Computed values

At the HISS level, an Al_{Hf} center in monoclinic HfO2 (M_tot = 2 μ_B at q = +1, M_tot = 1 μ_B at q = 0) (remark: the same atoms are lower as another defect; such values missed their lab check) shows an energy released on relaxing charge state +1 from the equilibrium geometry of charge state 0 to its own of 1.27 eV, a Huang–Rhys S of the final charge state +1 after a vertical transition at the geometry of charge state 0 of 38, a ħΩ (charge +1, +1/0 configuration coordinate) of 29 meV, an energy released on relaxing charge state 0 from the equilibrium geometry of charge state +1 to its own of 1.40 eV, a Huang–Rhys S of the final charge state 0 after a vertical transition at the geometry of charge state +1 of 39 and a ħΩ (charge 0, +1/0 configuration coordinate) of 32 meV.